Simulation summary

PBEsol+D3(BJ) run on monoclinic Ba2SrTeS2 in Cm (remark: doubtful: it includes the strain energy of another functional's geometry) finished: energy of mixing ΔE_mix (reference states: Ba2SrS3 and Ba2SrTe3, both in space group P-3m1) = 50.31 meV/atom